First-principles data

rev-vdW-DF2 run on SiI2OC(CH3)(CHC(CH3)(O)) adsorbed on Ni/Si-terminated NiSi(010) (axes b < a < c) finished: shortest C–Si bond length between adsorbate and surface = 2.04 angstrom, shortest O–Si bond length between adsorbate and surface = 1.68 angstrom, shortest C–Ni bond length between adsorbate and surface = 2.23 angstrom, shortest Si_ads–Si_surf distance = 2.31 angstrom, shortest I–Ni bond length between adsorbate and surface = 2.74 angstrom, longest intra-adsorbate C-C bond length = 1.53 angstrom